HSE06 on r²SCAN geometries predicts that an O atom (bonded to 4 In; 3.35 Å from the defect) at interstitial H (charge -1; as H on metal; nearest metals Zn at 1.8 Å, In at 1.8 Å, In at 2.6 Å, In at 3.2 Å and Ga at 3.3 Å) in amorphous InGaZnO₄ (a-InGaZnO₄) (remark: such values missed their lab check; a learned potential made the glass; usually not the lowest form at this charge; includes a lasting rearrangement of the glass; the sign means little, as η is near 1) has a quadrupole coupling C_Q of ¹⁷O of 1.68 MHz.
transition-state theory on r²SCAN+rVV10 gives the reaction C2H2(g) → C2H2* (addition to dangling bonds; one C atom bonds to each site) at an atom of a step's edge and a top atom bonded to it (bare Si and bare C) on bilayer-stepped 4H-SiC(0001̄), otherwise H-saturated (2.62 nm² supercell) (remark: this method missed its lab check on barriers) a log10 of the rate of crossing the barrier in s⁻¹ (from the gas at 1 Torr, per free site, 1100 °C) of 3.4, a log10 of the rate of crossing the barrier in s⁻¹ (from the gas at 1 Torr, per free site, 1350 °C) of 3.4 and a log10 of the rate of crossing the barrier in s⁻¹ (from the gas at 1 Torr, per free site, 1600 °C) of 3.4.
PBEsol gives interstitial N in zinc-blende GaAs [F-43m] (in the lowest form on its migration path) (remark: the same calculation in r2SCAN missed its lab check) a relaxation volume (charge 0) of 10.7 Å³.
LDA gives perovskite-type CaTiO₃ in which tin replaces 3 of the titanium atoms in 8 formula units (one stress-free quasi-random supercell, space group: P1, pseudocubic axes: a ≤ b ≤ c, single domain, temperature: 0 K, strain: fixed) (remark: the same calculation in r2SCAN+rVV10 missed its lab check; the cell is polar, so this may be a frozen ferroelectric's response; r2SCAN+rVV10 overestimates undoped CaTiO3's permittivity) a lowest principal static permittivity of 47.1, a middle principal static permittivity of 92.5 and a highest principal static permittivity of 120.
r²SCAN on HSE06 geometries predicts that the complex formed by N substituting for O and an interstitial H atom in corundum (Al₂O₃) (charge +1, spin 1/2, about C1 symmetry, nucleus: O with 4 Al at 1.86 to 2.00 Å, 2.68 Å from the atom with the most spin) has a quadrupole coupling eQVzz/h of ¹⁷O of 1.93 MHz and a net spin on the atom (in its Voronoi cell) of 0.042 electrons.
ωB97X-D3(BJ) predicts that gaseous Ir(dmae)⁻ (quartet, anion of: (2-dimethylaminoethoxo)iridium) (remark: a ground state's spin is unsure) has a Hirshfeld charge on the Ir atom of -0.51 e, a Hirshfeld charge on the 2-dimethylaminoethoxo ligand of -0.49 e, a Hirshfeld spin population on the Ir atom of 2.70 and a Hirshfeld spin population on the 2-dimethylaminoethoxo ligand of 0.30.
B3LYP-D4/C-PCM gives the third transition state in the aqueous oxidation of the Ge-Si bond of Ge(GeH3)(SiH3)(OH)-SiH3 (a cluster model of SiGe) by peracetic acid (3 further explicit waters, etchant at 1 mol/L, multistep oxidation; at this point: Ge-O forms, Ge-Si breaks and O-O breaks) a Ge-Si distance (bond to the leaving group) of 2.482 Å, a magnitude of the imaginary frequency of 426 cm-1, a Ge-O distance (forming bond) of 2.710 Å and an angle between the forming bond and the bond to the leaving group of 40 degrees.
PBEsol predicts that diffusion of the interstitial H along the Σ5 (310)[001] symmetric tilt grain boundary in CsCl-type IrAl (remark: not checked against measurements) has a segregation energy from the same defect in bulk IrAl (negative if bound) of -1.53 eV.
harmonic transition-state theory on r²SCAN+rVV10//rev-vdW-DF2 gives AlF₃(ads) → AlF₂(ads) + F(ads) on Al-terminated γ-TiAl(110) (remark: the same calculation in rev-vdW-DF2 missed its lab check on barriers; the slab's lower magnetic state isn't used) a log10 of the forward rate constant in s⁻¹ (200 °C) of 4.4, a log10 of the forward rate constant in s⁻¹ (300 °C) of 5.9, a log10 of the forward rate constant in s⁻¹ (400 °C) of 7.0, a log10 of the backward rate constant in s⁻¹ (300 °C, per site at unit coverages) of 10.6 and a log10 of the reaction probability per collision from the gas (300 °C) of 0.0.
PBEsol ΔSCF on HSE06 geometries predicts that an O atom (bonded to 3 Al at 1.74 to 1.79 Å; 2.3 Å from the defect's centre; 5.2 Å into the amorphous Al2O3 from the interface) at an O vacancy (charge 0; 4.2 Å into the amorphous Al2O3 from the interface) in a stack of bilayer of a-Al₂O₃ on top of a-In₃GaZn₂O₈ (remark: atoms' shifts narrowly missed their lab check; one small model of the interface; includes this model's interface dipole) has a core-level O 1s binding-energy shift (relative to the mean line inside the amorphous In3GaZn2O8 without the defect) of 0.99 eV, an initial-state part of the O 1s shift (relative to the mean line inside the amorphous In3GaZn2O8 without the defect) of -0.35 eV and a final-state (screening) part of the O 1s shift (relative to the mean line inside the amorphous In3GaZn2O8 without the defect) of 1.34 eV.
CCSD(T)//ωB97X-D3(BJ) gives the gas-phase dissociative ionization e⁻ + AlMe2(AsH3) → AlMe(AsH3) + CH3⁺ + 2 e⁻ (remark: not checked against measurements) a thermochemical threshold energy at 0 K of 11.85 eV.
PBE0-D3(BJ)//ωB97X-D3(BJ) gives the gas-phase dissociative ionization e⁻ + Ru(NMe2) → Ru + NMe2⁺ + 2 e⁻ (remark: not checked against measurements; an atom's spin-orbit lowering may be too small; a ground state's spin is unsure; the ion is taken intact, though it has a lower isomer) a thermochemical threshold energy at 0 K of 10.88 eV.
r²SCAN predicts that TaN [P-6m2] (WC-type structure, under a constant hydrostatic pressure of 8 GPa, in tension along [2-1-10], other stresses relaxed, stress and strain counted from the hydrostatic state) has a true tensile stress (at 27.5% tensile strain) of 67.4 GPa.
DD-PBE0 on HSE06 geometries gives the complex formed by an interstitial C atom and an interstitial H atom in diamond cubic Si (charge 0, spin 1/2, about C1 symmetry, nucleus: Si with 4 Si at 2.37 to 2.44 Å, 3.34 Å from the atom with the most spin) a net spin on the atom (in its Voronoi cell) of 0.040 electrons.
rev-vdW-DF2 predicts that the CH₂CHI adsorbate on Cu(111) (remark: this method missed its lab check) has an adsorption energy (negative if bound) of -0.58 eV and a formation energy (against CH4(g), HI(g) and H2(g)) of 2.29 eV.
HSE06 on r²SCAN geometries gives an O atom (bonded to 1 In and 1 Ga at 1.79 to 2.06 Å) in amorphous In-Ga-Zn-O (In:Ga:Zn = 2:3:1) (defect-free, melt-quenched sample 2) (remark: such values missed their lab check; a learned potential made the glass; the sign means little, as η is near 1) a quadrupole coupling C_Q of ¹⁷O of -5.92 MHz.
HSE06 on r²SCAN geometries gives an H atom (neighbours Zn at 1.65 Å (which has 3 O), Zn at 2.11 Å (4 O); nearest O at 2.37 and 2.55 Å) with the most spin in its sphere at interstitial H (charge 0; as H on metal; nearest metals Zn at 1.6 Å, Zn at 2.1 Å, Zn at 2.8 Å, Zn at 3.2 Å and In at 3.3 Å) in amorphous In-Ga-Zn-O (In:Ga:Zn = 1:1:2) (remark: a learned potential made the glass; the structure isn't a minimum in HSE06; this form is never the stable one in HSE06) a net s spin on the atom (in its PAW sphere) of 0.228 electrons.
r²SCAN predicts that an interstitial Si atom in rutile GeO₂ (ground-state configuration along the migration path) (remark: not checked against measurements) has a relaxation volume (charge +4, Fermi level at the valence band top) of 20.8 Å³ and a relaxation volume (charge +4, Fermi level at the conduction band bottom) of 53.7 Å³.
ωB97X-D3(BJ) predicts that gaseous Ru(allyl)Br(CO)2⁺ (doublet, cation of: (allyl)bromodicarbonylruthenium) has a Hirshfeld spin population on the allyl ligand of 0.10, a Hirshfeld spin population on the Br atom of 0.38, a lowest Hirshfeld spin population on one carbonyl ligand of -0.01 and a highest Hirshfeld spin population on one carbonyl ligand of 0.05.
PBEsol on r²SCAN+rVV10 geometries predicts that a vacuum-separated HfO₂ (001) slab containing 6 cation planes and constructed from the tetragonal structure (space group P42/nmc) (1 O removed from each face of the 25 Å² slab cell with 2 F added for each one, indexed using cell edges of 3.6, 3.6 and 5.2 Å) (remark: not checked against measurements) has an energy of the crystal that it was cut from relative to the bulk monoclinic (P21/c) phase of 134.8 meV per cation.
HSE06 gives an O vacancy near the interfaces of HfO₂ over SiO₂ on Si(001) (lower Si(001)/a-SiO₂ interface (interface 4), 0.9 Å into the a-SiO₂, site bonded to 2 Si) (remark: one site in one model; one charge is only metastable; not converged with the cell's size; this method missed its lab check) a transition level above valence band of Si (+2/0) of -0.30 eV, a transition level below conduction band of Si (+2/0) of 1.42 eV, a transition level above valence band of amorphous HfO2 (+2/0) of 2.92 eV, a transition level below conduction band of amorphous HfO2 (+2/0) of 2.63 eV, a transition level above valence band of amorphous SiO2 (+2/0) of 3.49 eV and a transition level below conduction band of amorphous SiO2 (+2/0) of 3.98 eV.
DD-r²SCAN predicts that the complex formed by Hf substituting for Si and an interstitial H atom in alpha-quartz O₂Si (μ_tot(q = 0) = 1 μB, μ_tot(q = -1) = 0 μB, q = 0 in a metastable atomic configuration) (remark: one charge is never the lowest (negative U); such values missed their lab check) has a relaxation energy (charge 0, from the geometry of charge -1) of 2.02 eV and a relaxation energy (charge -1, from the geometry of charge 0) of 3.28 eV.
r²SCAN+rVV10 predicts that the 180° domain wall on (010) in polar orthorhombic (Pca21) ZrO2 (with the tetragonal pattern reversed and the polar layers shifted by half a cell, at -3% biaxial strain across the polar axis) (remark: not checked against measurements) has a calculated band gap (of a single domain, on the supercell's k-mesh) of 4.30 eV, a calculated band gap (with the walls, on the supercell's k-mesh) of 3.84 eV, a valence band edge relative to a single domain's of 0.45 eV and a conduction band edge relative to a single domain's of -0.01 eV.
a collision-limit estimate on CCSD(T)//PBE0-D3(BJ) gives the gas-phase reaction GeMe3(hmds) → GeMe3 + hmds (hmds: bis(trimethylsilyl)amido) (remark: not checked against measurements) a log10 of an upper bound on the high-pressure rate constant in s⁻¹ (200 °C) of -21.7, a log10 of an upper bound on the high-pressure rate constant in s⁻¹ (300 °C) of -14.2 and a log10 of an upper bound on the high-pressure rate constant in s⁻¹ (400 °C) of -8.9.
ωB97X-D3(BJ) gives gaseous WCl5(OH)⁻ (doublet, anion of: pentachloro(hydroxo)tungsten) a highest Hirshfeld spin population on one Cl atom of 0.06 and a Hirshfeld spin population on the hydroxo ligand of -0.01.
harmonic transition-state theory on r²SCAN+rVV10//rev-vdW-DF2 predicts that conversion of the ring substituent C(CH₃)₂ to C(CH₂)(CH₃) in adsorbed cyclo[C(C(CH₃)₂)CHCHC(CH₃)CHCH] by O*, with formation of OH*, on Ru(101̄1) (remark: the same calculation in rev-vdW-DF2 missed its lab check on barriers) has a log10 of the forward rate constant in s⁻¹ (200 °C, per site at unit coverages) of 1.4, a log10 of the forward rate constant in s⁻¹ (300 °C, per site at unit coverages) of 3.4, a log10 of the forward rate constant in s⁻¹ (400 °C, per site at unit coverages) of 4.7 and a log10 of the backward rate constant in s⁻¹ (300 °C, per site at unit coverages) of 1.9.
r²SCAN+rVV10 gives the reaction Si-Si + HCl → Si-Cl + H-Si of one molecule with one Si-Si bond in hydrogenated amorphous SiC with 42 atomic percent hydrogen (simulated as Si₄₀C₄₄H₆₀) (at a representative 2.4 Å Si–Si bond, attacked Si coordinated by 1 H, 1 C and 2 Si, leaving Si by 3 C and 1 Si at 89°, 111° and 119° to the bond) (remark: this method missed its lab check on reaction energies; the glass is a bond-switching model) a free energy of reaction (each gas at 1 bar, 25 °C) of 1.11 eV, a free energy of reaction (each gas at 1 bar, 400 °C) of 1.73 eV and a free energy of reaction (each gas at 1 bar, 900 °C) of 2.53 eV.
B3LYP-D4/C-PCM predicts that the third transition state in the aqueous cleavage of the Si-Si bond of Si(OH)-Si under the dimer of a nine-atom cage cut from Si(100) and capped with H (a cluster model of silicon) by HF (3 further explicit waters, etchant at 1 mol/L, associative path; at this point: 2 H transfers) has a Si-Si distance (bond to the leaving group) of 3.913 Å and a magnitude of the imaginary frequency of 903 cm-1.
PBEsol ΔSCF on HSE06 geometries gives an O atom (bonded to 2 Si at 1.65 Å with an angle of 147°; 4.2 Å from the defect's centre; 0.2 Å into the Si0.75Ge0.25 from the interface) at interstitial H (charge -1; 0.2 Å into the amorphous SiO2 from the interface) in a stack of SiO₂-capped Si₀.₇₅Ge₀.₂₅(001) pseudomorphically strained to silicon (remark: atoms' shifts narrowly missed their lab check; one small model of the interface; the alloy is an ordered stand-in) a core-level O 1s binding-energy shift (relative to the same atom without the defect) of -0.31 eV, an initial-state part of the O 1s shift (relative to the same atom without the defect) of -0.34 eV and a final-state (screening) part of the O 1s shift (relative to the same atom without the defect) of 0.03 eV.
DD-PBE0 on HSE06 geometries gives a vacancy of P in zinc-blende InP [F-43m] (charge 0, spin 1/2, about D2d symmetry, nucleus: P with 4 In at 2.56 Å, 6.54 Å from the atom with the most spin, mean of 8 alike) (remark: this charge is never the stable one; a mean over unlike nuclei or directions; the isotropic part lacks core polarization) an isotropic ³¹P hyperfine coupling a of 17.9 MHz and an axial ³¹P hyperfine coupling b (A∥ = a + 2b) of 2.26 MHz.
ωB97M-V//ωB97X-D3(BJ) predicts that the gas-phase dissociation tBuCOOH⁺ → tBu + HOCO⁺ (parent molecule: pivalic acid) (remark: not checked against measurements) has a dissociation energy at 0 K of 1.98 eV.
PBEsol on HSE06 geometries gives P on N's site in beta-Si3N4 [P63/m] (charge -1, spin 1/2, on the N site with 3 Si at a mean 1.74 Å, about C1 symmetry, nucleus: Si with 3 N at 1.75 to 1.76 Å, 1 P at 2.18 Å and 1 Si at 2.45 Å, with the most spin) (remark: this charge is never the stable one) a net spin on the atom (in its Voronoi cell) of 0.297 electrons.